Calculated properties

We ran DD-RSH-CAM on C18H15BrF3NO in P1 and found that its theoretical smallest direct gap is 6.393 eV.
We ran HSE06+D3(BJ) on trigonal HfTi₂Se₆ in P3̄1c (remark: doubtful) and found that its theoretical Eg is 0.4 eV.
When trigonal ScCuP₂Se₆ in P3̄1c is calculated with MVS, the theoretical Eg is 1.0 eV.
We ran BEEF-vdW on CoNiPt2 in Pmm2 (remark: doubtful: it includes the strain energy of another functional's geometry) and found that its E − E(Pmmm order, 17% unlike pairs) is -4.133 meV/atom.
When monoclinic WSn₃Se₈ in P2/m is calculated with rev-vdW-DF2, the theoretical Eg is 0.0 eV.
We ran DFT-PBEsol on monoclinic AgBi₂F₈ in C2/m and found that its atomic volume is 14 Å³/atom.
We ran TASK on orthorhombic CoNi₄Au₃ in Cmmm and found that its density of states N(E) averaged over approximately EF ± 0.2 eV is 1.089 states/eV per atom, its electron spin polarization in an energy window around EF is -75.48 % and its largest on-site spin moment is 2.220 μ_B.
We ran DFT-HSE06 on trigonal SrIr₂O₆ in P3̄1m (uniaxial strain ε = +1.5% along [0001]) and found that its magnetization M is 0.4 Bohr magnetons per atom.
We ran PET-OMat-S (machine-learned potential) on rhombohedral MgCoZn₂O₆ in R3 (at 5 GPa) and found that its atomic volume is 10 Å³/atom.
We ran DFT-HSE06 on wurtz-stannite copper zinc silicon sulfide (uniaxial strain ε = +4.5% along [010]) and found that its theoretical Eg is 2.7 eV. As measured, unstrained Cu2ZnSiS4 (orthorhombic, wurtzite-derived, Pmn21) has a band gap of 3.04 eV.
We ran MEAM (force field) on monoclinic TiNiAl₆ in C2 (uniaxial strain ε = -2.4% along [100]) and found that its E(ε) − E(0) is 2.815 meV/atom and its σ_uniaxial (tensile > 0) is -2.443 GPa.
We ran TPSS on tetragonal Si₅C₃ in P4̄m2 (remark: doubtful: it includes the strain energy of another functional's geometry) and found that its ΔHf is 0.8 eV atom⁻¹.
We ran DFT-r2SCAN on monoclinic In₄AsSb₃ in Pc and found that its ΔE vs. I4̄2m order is 2.048 meV/atom.
When tetragonal Ta₆HfRu in I4/mmm is calculated with DFT-PBEsol, the atomic volume is 17 Å³/atom.
We ran optB88-vdW on Au6InSn in Cmmm (+2.25% shear strain between [100] and [010]) and found that its theoretical Eg is 0.0 eV.
We ran DFT-PBEsol on MnW5 in Cmmm (spins alternating (110) planes) and found that its density is 18.05 g/cc and its mean NN distance is 2.655 angstrom.